Calculated properties

At the rev-vdW-DF2 level, CH2 adsorbed on the (111) surface of Rh precovered with 2.5 Me-amd per nm² (1.57 nm² cell, Me-amd: N,N'-dimethylacetamidinate) shows a shortest bond from adsorbate C to surface Rh of 2.02 Å, a shortest bond from adsorbate H to surface Rh of 1.87 Å and a longest C-H bond length within the adsorbate of 1.18 Å.